{"formula": "(111)-oriented CdF2 surface", "case": "reaction Cd(HCOO)* + F* → Cd vacancy + CdF(HCOO)(g) at a top Cd atom (originally bonded to 7 F), simulation cell with a 1.50 nm² cross-section parallel to the surface", "xc": "r²SCAN+rVV10", "remark": "not checked against measurements; a state may be metastable", "desorption energy (E_des) of the etch product [eV]": 4.69}
{"formula": "fluorinated rutile SnO2(110) slab with 9.3 surface F per nm²", "case": "reaction Sn(OCH3)2* + 2 F* → Sn vacancy + SnF2(OCH3)2(g) at a top Sn atom (originally bonded to 5 O and 1 F), simulation cell with a 1.29 nm² cross-section parallel to the surface", "xc": "r²SCAN+rVV10", "remark": "not checked against measurements; a state may be metastable; sensitive to the slab's thickness", "desorption energy (E_des) of the etch product [eV]": 4.55}
{"formula": "(10-14)-oriented CoCl2 surface", "case": "reaction Co(N2H4)2* + 2 Cl* → Co vacancy + CoCl2(N2H4)2(g) at a top Co atom (originally bonded to 5 Cl), simulation cell with a 1.49 nm² cross-section parallel to the surface", "xc": "RPBE//r²SCAN+rVV10", "remark": "not checked against measurements; another spin state is close in energy; its electronic state is in doubt", "desorption energy (E_des) of the etch product [eV]": 0.42}
{"formula": "fluorinated m-HfO2(-111) with 18.3 F/nm²", "case": "reaction Hf(THF)2* + 4 F* → Hf vacancy + HfF4(THF)2(g) at a top Hf atom (originally bonded to 6 F; already out on the surface, 6.3 Å from its lattice site), 1.31 nm² cell of a rebuilt version of the surface", "xc": "ωB97M-V//r²SCAN+rVV10", "remark": "not checked against measurements; the surface has many rebuilt forms, and lower ones may exist; the surface is metastable, as it has a lower form", "desorption energy (E_des) of the etch product [eV]": 4.05}
{"formula": "(001)-oriented SnF4 surface", "case": "reaction Sn(DME)* + 4 F* → Sn vacancy + SnF4(DME)(g) (DME = 1,2-dimethoxyethane) at a top Sn atom (originally bonded to 6 F), simulation cell with a 1.65 nm² cross-section parallel to the surface", "xc": "HSE06-D3(BJ)//r²SCAN+rVV10", "remark": "not checked against measurements", "desorption energy (E_des) of the etch product [eV]": 3.65}
{"formula": "anatase TiO2(101) covered with 10.3 F per nm²", "case": "reaction Ti(Me2amd)2* + 2 F* → Ti vacancy + TiF2(Me2amd)2(g) (Me2amd = N,N'-dimethylacetamidinate) at a top Ti atom (originally bonded to 4 O and 2 F), simulation cell with a 1.16 nm² cross-section parallel to the surface", "xc": "RPBE//r²SCAN+rVV10", "remark": "not checked against measurements; a state may be metastable", "desorption energy (E_des) of the etch product [eV]": -0.15}
{"formula": "GaF3(01-12) surface at a six-coordinate site", "case": "reaction Ga(acac)2* + F* → Ga vacancy + GaF(acac)2(g) at a top Ga atom (originally bonded to 6 F), simulation cell with a 2.01 nm² cross-section parallel to the surface", "xc": "rev-vdW-DF2//r²SCAN+rVV10", "remark": "not checked against measurements; a state may be metastable", "desorption energy (E_des) of the etch product [eV]": 3.98}
{"formula": "bare Cu2O(111)", "case": "reaction Cu(CF3COO)* + H* (on O) → Cu vacancy holding 1 H + Cu(CF3COO)(g) at a top Cu atom (originally bonded to 1 O), 1.24 nm² cell", "xc": "r²SCAN+rVV10", "remark": "not checked against measurements; its electronic state is in doubt", "desorption energy (E_des) of the etch product [eV]": 3.96}